Simulation summary

Task: estimate the ωB97X-D3(BJ) result for the pre-reactive complex in the gas-phase insertion reaction of SiCl(CH3)3 with SiHCl to give CH3Si(CH3)2SiHCl2 (spin singlet).
Answer: entropy at 298 K and 1 bar relative to the separated reactants -148.4 J/(mol K) and total Hirshfeld charge on the first reactant's atoms 0.22 e

Task: estimate the LAK on r2SCAN geometries result for a Ga atom (bonded to 4 O; to 5 O without the defect; 2.35 Å from the defect) at an O vacancy holding two H (charge +2; as one H on metal and a hydroxyl; the missing O was bonded to 2 In and 2 Ga; nearest metals Ga at 1.9 Å, Ga at 2.4 Å, In at 2.5 Å, In at 3.0 Å and In at 3.4 Å) in In-Ga-Zn oxide (amorphous, 2:3:1 metal atomic ratio) (remark: such values missed their lab check; a learned potential made the glass).
Answer: quadrupole coupling C_Q of ⁷¹Ga 13.3 MHz